Computed values

With r2SCAN, we obtain for cubic CsLiMoO4 a mean Bader charge (Cs) of 0.91 e, a mean Bader charge (Li) of 0.90 e, a mean Bader charge (Mo) of 2.70 e and a mean Bader charge (O) of -1.13 e.

With r2SCAN+rVV10 shifted to the HSE06 gap, we obtain for C13H13N5O (space group #2) an onset of direct absorption at 1 per μm of 4.30 eV, a calculated onset above band gap of 0.05 eV, an onset of direct absorption at 10 per μm of 4.32 eV, a direct absorption at 589 nm of 0.00 per μm and an efficiency of an ideal solar cell 0.5 μm thick by direct absorption of 0.0 %.

With r2SCAN, we obtain for La6Rh2In (space group #12) a volume of 29.7 Å³/atom.

With r2SCAN+rVV10, we obtain for CuS2BrO8 (space group #12) a net moment of 0.00 μB/atom.